At the HSE level, CoFe$_5$ [Amm2] (under uniaxial strain of +0.8% in the [100] direction) shows a density of states within about 0.2 eV of the Fermi level of 0.426 states/eV per atom, a spin polarisation near the Fermi level of -53.00 % and a largest spin moment on one atom of 2.947 μB.
At the r²SCAN+SOC level, VPt$_4$Si$_5$ [P3m1] shows a density of states within about 0.2 eV of the Fermi level of 0.342 states/eV per atom.
At the HSE06+D3(BJ) level, titanium diselenide [P6$_3$mc] (at 4 GPa) shows a density of states within about 0.2 eV of the Fermi level of 0.167 states/eV per atom.
At the r²SCAN level, Al$_2$Mo$_5$ [C2/m] shows a density of states within about 0.2 eV of the Fermi level of 0.675 states/eV per atom.
At the r²SCAN+rVV10 level, RhCu4Ag4 [I4/mmm] shows a density of states within about 0.2 eV of the Fermi level of 0.350 states/eV per atom.
According to GGA-PBEsol, MnFe5GeGa [Amm2] (+0.5% uniaxial strain along [010]) has a density of states within about 0.2 eV of the Fermi level of 0.851 states/eV per atom, a spin polarisation near the Fermi level of 13.29 %, a largest spin moment on one atom of 2.166 μB, an energy relative to the unstrained cell of 0.181 meV/atom and a uniaxial stress, positive in tension of 1.010 GPa.
At the r²SCAN+rVV10 level, Cr$_3$Au$_5$ [Cmmm] (at 6 GPa) (remark: not the ground state) shows a density of states within about 0.2 eV of the Fermi level of 0.495 states/eV per atom, a spin polarisation near the Fermi level of 35.42 % and a largest spin moment on one atom of 3.915 μB.
According to MS2, HfAgZn$_2$ [Fm$\bar{3}$m] has a density of states within about 0.2 eV of the Fermi level of 0.454 states/eV per atom and a mean Fermi velocity of 5.373 10⁵ m/s.
According to GGA-PBEsol, a sheet of Nb$_2$MoS$_6$ has a density of states within about 0.2 eV of the Fermi level of 0.664 states/eV per atom.
According to optB88-vdW, TiSiGe [Fdd2] (under uniaxial strain of +2% in the [100] direction) has a density of states within about 0.2 eV of the Fermi level of 0.363 states/eV per atom.
According to r²SCAN, VWAs$_2$ [Pmc2$_1$] has a density of states within about 0.2 eV of the Fermi level of 0.577 states/eV per atom, a shear modulus (Hill average) of 91.37 GPa, a Young's modulus (Hill average) of 232.0 GPa, a Poisson's ratio (Hill average) of 0.270, a longitudinal speed of sound in a polycrystal of 5.341 km/s and a transverse speed of sound in a polycrystal of 3.000 km/s.
At the BEEF-vdW level, Zr$_2$HgAl [I4/mmm] shows a density of states within about 0.2 eV of the Fermi level of 0.801 states/eV per atom, a mean Fermi velocity of 4.081 10⁵ m/s and an energy relative to the P4/mmm structure of 52.35 meV/atom.
According to r²SCAN, Zr$_5$TaSi$_4$ [P4/m] (+2.4% (001) biaxial strain, out-of-plane dimension fixed) has a density of states within about 0.2 eV of the Fermi level of 0.632 states/eV per atom, an energy relative to the unstrained cell of 23.19 meV/atom and a mean in-plane stress, positive in tension of 8.096 GPa.
According to GGA-PBEsol, La2PtNi3 [R-3m] (on the lattice of Ca2PtNi3) has a density of states within about 0.2 eV of the Fermi level of 0.571 states/eV per atom, a shear modulus (Hill average) of 57.97 GPa, a Young's modulus (Hill average) of 156.8 GPa, an elastic constant C11 of 261.4 GPa, an elastic constant C12 of 139.3 GPa and an elastic constant C13 of 133.8 GPa.
According to LDA, SnTl$_2$GeP$_4$ [Fmm2] has a density of states within about 0.2 eV of the Fermi level of 0.209 states/eV per atom.
At the GGA-PBEsol level, WAu$_4$ [I4/m] (under uniaxial strain of +2% in the [100] direction) (remark: doubtful: the average over energy may be far from the value at the Fermi level itself, and can even change the other way) shows a density of states within about 0.2 eV of the Fermi level of 0.972 states/eV per atom.